Computed values

Compound	Symmetry	Theory	Result
C19H15NO2	P-1, triclinic	r2SCAN+rVV10	electric field gradient (EFG) V_zz at nitrogen nuclei -11.4 ×10²¹ V/m²; N quadrupolar asymmetry parameter η_Q 0.03; magnitude of e²qQ/h at the N site 5.64 MHz; highest-frequency N NQR line 4.27 MHz
Cu2Pd8V	C2/m, monoclinic	r2SCAN meta-GGA	electric field gradient (EFG) V_zz at vanadium nuclei 2.02 ×10²¹ V/m²; V quadrupolar asymmetry parameter η_Q 0.26; magnitude of e²qQ/h at the V site 2.54 MHz; highest-frequency V NQR line 0.541 MHz; electric field gradient (EFG) V_zz at copper nuclei 0.55 ×10²¹ V/m²; Cu quadrupolar asymmetry parameter η_Q 0.79
CdRb2SiS4	Fddd, orthorhombic	r2SCAN+rVV10	electric field gradient (EFG) V_zz at rubidium nuclei 5.31 ×10²¹ V/m²; Rb quadrupolar asymmetry parameter η_Q 0.49; magnitude of e²qQ/h at the Rb site 17.1 MHz; highest-frequency Rb NQR line 8.90 MHz; electric field gradient (EFG) V_zz at cadmium nuclei -6.60 ×10²¹ V/m²; Cd quadrupolar asymmetry parameter η_Q 0.33
Au2Sr6NS	P2_1/c, monoclinic	r2SCAN+rVV10	electric field gradient (EFG) V_zz at nitrogen nuclei -0.63 ×10²¹ V/m²; N quadrupolar asymmetry parameter η_Q 0.90; magnitude of e²qQ/h at the N site 0.310 MHz; highest-frequency N NQR line 0.302 MHz; electric field gradient (EFG) V_zz at sulfur nuclei -0.70 ×10²¹ V/m²; S quadrupolar asymmetry parameter η_Q 0.34